formula; system; method; result
INT1 for NH3-aided hydrolysis of the Si–Ge bond in SiH2(OH)–GeH3 (SiGe cluster model) in water; "3 further explicit waters, etchant at 1 mol/L, associative path; at this point: adduct"; B3LYP-D4/C-PCM; Si-Ge distance (bond to the leaving group) 2.416 Å
second transition state (TS2) of Si–Ge bond oxidation by H2O2 in water, SiH2(GeH3)–GeH3 SiGe model cluster; "6 further explicit waters, etchant at 1 mol/L, multistep oxidation; at this point: Ge-O forms, Si-Ge breaks, O-O breaks and 3 H transfers"; B3LYP-D4/C-PCM; "Si-Ge distance (bond to the leaving group) 2.562 Å; magnitude of the imaginary frequency 473 cm-1"
first transition state in the aqueous oxidation of the Si-Ge bond of SiH(GeH3)(OH)-GeH3 (a cluster model of SiGe) by peracetic acid with HF; "3 further explicit waters, etchant at 1 mol/L, its parts already together, multistep oxidation; at this point: Si-O forms and H transfer"; B3LYP-D4/C-PCM; "Si-Ge distance (bond to the leaving group) 2.401 Å; magnitude of the imaginary frequency 122 cm-1; Si-O distance (forming bond) 2.162 Å; angle between the forming bond and the bond to the leaving group 82 degrees"
first transition state in the aqueous oxidation of the Si-Ge bond of SiH(GeH3)(OH)-GeH3 (a cluster model of SiGe) by H2O2 with F⁻; "3 further explicit waters, etchant at 1 mol/L, its parts already together, multistep oxidation; at this point: Si-O forms and H transfer"; B3LYP-D4/C-PCM; "Si-Ge distance (bond to the leaving group) 2.404 Å; magnitude of the imaginary frequency 128 cm-1; Si-O distance (forming bond) 2.192 Å; angle between the forming bond and the bond to the leaving group 82 degrees"
second intermediate in the aqueous cleavage of the Si-Ge bond of Si(OH)2F-GeH3 (a cluster model of SiGe) by F⁻; "3 further explicit waters, etchant at 1 mol/L, associative path; at this point: with the bond broken and a new group on the center"; B3LYP-D4/C-PCM; Si-Ge distance (bond to the leaving group) 4.224 Å
second transition state in the aqueous oxidation of the Si-Ge bond of Si(OH)2-Ge on an edge of a ten-atom cage cut from silicon and capped with H, as on a (100) face, with Si elsewhere (a cluster model of SiGe) by peracetic acid; "3 further explicit waters, etchant at 1 mol/L, multistep oxidation; at this point: Ge-O forms, Si-Ge breaks and O-O breaks"; B3LYP-D4/C-PCM; "Si-Ge distance (bond to the leaving group) 2.489 Å; magnitude of the imaginary frequency 272 cm-1"
second transition state in the aqueous oxidation of the Si-Ge bond of SiH2(GeH3)-GeH3 (a cluster model of SiGe) by HO2⁻; "2 further explicit waters, etchant at 1 mol/L, multistep oxidation; at this point: Ge-O forms, Si-Ge breaks, O-O breaks and H transfer"; B3LYP-D4/C-PCM; "Si-Ge distance (bond to the leaving group) 2.573 Å; magnitude of the imaginary frequency 388 cm-1"
aqueous-phase first transition state for Si-Ge bond cleavage of SiH(GeH3)2-GeH3, a SiGe cluster model, by HF2⁻ in the presence of NH4⁺; "3 further explicit waters, etchant at 1 mol/L, its parts already together, associative path; at this point: Si-F forms and 2 H transfers"; B3LYP-D4/C-PCM; "Si-Ge distance (bond to the leaving group) 2.490 Å; magnitude of the imaginary frequency 80 cm-1; Si-F distance (forming bond) 2.025 Å; angle between the forming bond and the bond to the leaving group 176 degrees"
third transition state in the aqueous cleavage of the Si-Ge bond of SiH(GeH3)2-GeH3 (a cluster model of SiGe) by F⁻ with NH4⁺; "3 further explicit waters, etchant at 1 mol/L, its parts already together, associative path; at this point: Si-O forms and H transfer"; B3LYP-D4/C-PCM; "Si-Ge distance (bond to the leaving group) 4.323 Å; magnitude of the imaginary frequency 1121 cm-1; Si-O distance (forming bond) 2.027 Å; angle between the forming bond and the bond to the leaving group 41 degrees"
the second intermediate in the aqueous cleavage of the Si-Ge bond of Si(OH)3-Ge(GeH3)3 (a cluster model of SiGe) by water; "3 further explicit waters, in pure water, associative path; at this point: with the bond broken and a new group on the center"; B3LYP-D4/C-PCM; Si-Ge distance (bond to the leaving group) 4.171 Å
intermediate in the aqueous oxidation of Si(GeH3)(OH)2-GeH3 (a cluster model of SiGe) by H2O2 at the Si-Ge bond; "1 further explicit water, etchant at 1 mol/L, multistep oxidation; at this point: adduct"; B3LYP-D4/C-PCM; Si-Ge distance (bond to the leaving group) 2.475 Å
third saddle point along the NH3-promoted aqueous hydrolysis of the Si-Ge bond of Si(GeH3)3-GeH3 (cluster model for SiGe); "3 further explicit waters, etchant at 1 mol/L, associative path; at this point: H transfer"; B3LYP-D4/C-PCM; "Si-Ge distance (bond to the leaving group) 4.115 Å; magnitude of the imaginary frequency 1292 cm-1"